{"formula": "Sc2Sb2SeTe5", "sg": "Cm", "case": "free-standing 2D crystal, 2-layer-thick film", "xc": "PBE+D3(BJ)", "remark": "doubtful: the k-points may have missed a band edge, or a crossing of bands", "IP [eV]": 4.92}